DFT results

crystal & symmetry & method & result \\
\hline
Ir₅Sn₆Bi & I4mm & r2SCAN & colour CIELAB (L*) 76; colour CIELAB (a*) 3; colour CIELAB (b*) 1; colour CIELAB (C*) 3 \\
C₆H₂₀N₂S₆ & P2/c & r2SCAN+rVV10 shifted to the HSE06 gap & onset of direct absorption at 1 per μm 2.88 eV; theoretical onset above band gap 0.02 eV; onset of direct absorption at 10 per μm 3.05 eV; direct absorption at 589 nm 0.00 per μm; efficiency of an ideal solar cell 0.5 μm thick by direct absorption 5.9 % \\
Zr₉S₂ & I4₁/amd & r2SCAN & unscreened plasma energy of free electrons 1.30 eV; lowest plasmon 18.32 eV; plasmonic quality −ε1/ε2 at 633 nm 0.06; sunlight absorbed by an opaque piece 41 %; daylight through a 10 nm film 21 %; width of hyperbolic range 0.00 eV \\
Ra₂YbAmO₆ & Fm3̄m & r2SCAN & energy of formation -3.04 eV/atom \\
Ba2AgAu3In4 & P-4m2 & r2SCAN & states at the Fermi level per eV per atom of its element (Ba 5d) 0.78; states at the Fermi level per eV per atom of its element (Ag 4d) 0.065; states at the Fermi level per eV per atom of its element (Au 5d) 0.096; states at the Fermi level per eV per atom of its element (In 5s) 0.057; states at the Fermi level per eV per atom of its element (In 5p) 0.80 \\
C11H12CuMoN2O9P2 & P-1 & HSE06 & sizes of the largest moments within atomic spheres (Cu) 0.75 μB \\
CeNF & P4/nmm & HSE06 & theoretical band gap 2.49 eV \\
HfTiFe₄ & F4̄3m & r2SCAN & energy of formation -0.24 eV/atom \\
Cs2Gd7SiCl18 & R-3 & r2SCAN+rVV10 & mean Bader basin volume (Cs) 38.0 Å³; mean Bader basin volume (Gd) 17.1 Å³; mean Bader basin volume (Si) 30.5 Å³; mean Bader basin volume (Cl) 32.4 Å³ \\
Sc₂PdPtSb₂ & Pm & r2SCAN & electron mass (at 15° from the normal to the bc plane) 0.72 m_e; electron mass (along b) 1.3 m_e; electron mass (at 15° from c) 1.4 m_e \\
EuInF6 & Fm-3m & HSE06 & theoretical least direct gap 5.09 eV \\
KMgMoCl₆ & P3̄1c & HSE06 & sizes of the largest moments within atomic spheres (Mo) 2.12 μB \\